## Th3P4-type La3Se4, Ba at the La position, 1 out of 12
r²SCAN+SOC results
density of states within about 0.4 eV of the Fermi energy: 0.682 states/eV per atom

## orthorhombic Sc7Te [Cmcm, no. 63], I at the Te position, 1 out of 4
HISS results
density of states within about 0.4 eV of the Fermi energy: 0.772 states/eV per atom

## Au3Cu5Sn8 [P-3m1], neutral H interstitial, 48-atom cell
r²SCAN+D3(BJ) results
density of states within about 0.4 eV of the Fermi energy: 0.316 states/eV per atom

## IrAgCu2Al4 [P3m1], neutral Al-on-Cu antisite (13-fold site), 32-atom cell
DFT (r2SCAN) results
density of states within about 0.4 eV of the Fermi energy: 0.226 states/eV per atom